(101)-oriented alpha-cristobalite SiO2 with 4.9 Q3 Si-OH surface sites per nm², band of the symmetric Si-O stretch of O bonded to C and Si (mixed with the skeletal bend at Si bonded to C and three O; one mode per cell) at the reacting site after the step O-H* + Si(nPr)(OMe)3 → O-Si(nPr)(OMe)2* + MeOH, lateral cell size 1.6 nm² by r²SCAN+rVV10 (remark: not checked against measurements; the product may have lower forms) -> infrared intensity (per cell, field normal to the surface) 25 km/mol
Si0.5Ge0.5(100)-(2×1), with one H on each dimer atom, band of the symmetric C-H stretch of CH3 bonded to N (6 modes per cell) at the reacting site after the step Si-H* + Hf(NMe2)4 → Si-Hf(NMe2)3* + HNMe2, 1.2 nm² cell by GGA-PBEsol (remark: not checked against measurements; one random arrangement of the alloy; the product may have lower forms; rough, from few k-points) -> infrared intensity (per cell, summed over both in-plane directions) 490 km/mol
H-covered Si(001)-2×1, band of the rock of SiH2 bonded to two Si (mixed with the rock of GeH2 bonded to two Si; one mode per cell) at the reacting site before the step H* + H* → H2(g) (with one atom from each of two neighbouring top atoms that aren't dimerised (SiH-H and GeH-H); each site atom also has an outer H), 2.4 nm² cell by r²SCAN+rVV10 (remark: not checked against measurements; this method's intensities are noisy on Si and Ge, and weak ones by twofold or more; less sure, as it couples to atoms that were held) -> infrared intensity (per cell, field normal to the surface) 0.1 km/mol
hydroxylated (-111) surface of monoclinic HfO2 with 2.3 terminal OH/nm² and 2.3 bridging OH/nm², band of the torsion of OH bonded to Hf (one mode per cell) at the reacting site before the step (O)2HfCl2* + H2O → (O)2HfCl(OH)* + HCl (earlier: HfCl4 binds at O-H and loses Cl as HCl, then the grafted group loses Cl as HCl to another O-H), lateral cell size 1.3 nm² by r²SCAN+rVV10 (remark: not checked against measurements) -> infrared intensity (per cell, field normal to the surface) 17 km/mol
hydroxylated (0001) surface of α-Al2O3 at a bridging OH coverage of 15.3 nm⁻², band of the skeletal bend at C bonded to three C and Hf (mixed with the skeletal bend at CH bonded to two C and Hf; one mode per cell) at the reacting site after the step O-H* + Hf(MeCp)2Me(OMe) → O-Hf(MeCp)2(OMe)* + CH4, lateral cell size 1.4 nm² by rev-vdW-DF2 (remark: not checked against measurements; the product may have lower forms) -> infrared intensity (per cell, field normal to the surface) 0.7 km/mol
bare beta-Si3N4 (0001), band of the Si-N stretch of N bonded to Hf and two Si (mixed with the Hf-N stretch of N bonded to Hf and two Si; skeletal bend at Si bonded to four N; one mode per cell) at the reacting site after the step Hf(NEtMe)4 → Hf(NEtMe)3* + NEtMe*, lateral cell size 1.5 nm² by GGA-PBEsol (remark: not checked against measurements; the product may have lower forms; less sure, as it couples to atoms that were held; rough, from few k-points) -> infrared intensity (per cell, summed over both in-plane directions) 570 km/mol
AlN(10-10), with one NH2 on each top Al and one H on each top N, band of the Al-N stretch of NH2 bonded to Al and Hf (one mode per cell) at the reacting site after the step N-H* + HfCl4 → N-HfCl3* + HCl, 0.9 nm² cell by GGA-PBEsol (remark: not checked against measurements; the product may have lower forms; less sure, as it couples to atoms that were held) -> infrared intensity (per cell, field normal to the surface) 31 km/mol